[r2SCAN+rVV10] clean In0.5Ga0.5As(110) surface, surface As atom (bonded to 2 Ga and In, and to O of the adsorbate; 0.5 Å below the adsorbate-free surface's top heavy atom) beside reacted H2O2 (split into OH (on As) and OH (on Ga)), coverage = 0.69/nm2 (remark: the alloy is an ordered stand-in; other products may be lower): distance from As to its nearest bonded Ga neighbour = 2.49 angstrom, As-Ga bond length (max) = 2.50 angstrom, d(As–In) = 2.66 angstrom, interatomic distance of the As-O bond (substrate to adsorbate) = 1.77 angstrom